Compound; Space group; Functional; Shear modulus [GPa]; Young's modulus [GPa]
Sc4Se2S3; C2/m; r²SCAN; 50; 123
Zr3GeO8; I-42m; GGA-PBEsol; 66; 180
InSbS3; Pnma; r²SCAN+rVV10; 19; 49
TiTaRu2; Fm-3m; r²SCAN; 92; 245
Zn7Ru(O2)8; R-3; r²SCAN; 75; 196
Mn3OF5; C2/m; r²SCAN+U; 35; 93
BaSeF6; R-3m; r²SCAN+rVV10; 26; 69
Th3AsSe2; C2/c; r²SCAN+rVV10; 36; 98
Sr2MnO4; I4/mmm; r²SCAN; 85; 211
Cu3Au-type TiPt3; -; r²SCAN; 117; 306
trigonal GeSb4Te7; -; r²SCAN+rVV10; 22.7; 55.6
Pt2InSb; P-6m2; r²SCAN; 46; 125
KAuTe; P63/mmc; r²SCAN; 16; 41
Sr3In3Al; C2/m; r²SCAN+rVV10; 18; 46
TaNi5; C2/m; r²SCAN+rVV10; 97; 256
Ag2GaAlTe4; I-4; r²SCAN+rVV10; 17; 46
Ca3SbAs; Pmmn; r²SCAN+rVV10; 27; 67
LiSc6Ir5; Immm; r²SCAN; 71; 184
CaSn(BO3)2; R-3; r²SCAN; 65; 165
Zr2PdGa3; Cm; r²SCAN; 64; 165
CdZnSi2As4; I-4; r²SCAN+rVV10; 41; 103
MgHgCd2S4; Pmn21; r²SCAN+rVV10; 16; 45
Ta3SnC; Cmcm; r²SCAN; 67; 180
BaMg2GaSi; I4mm; r²SCAN; 38; 91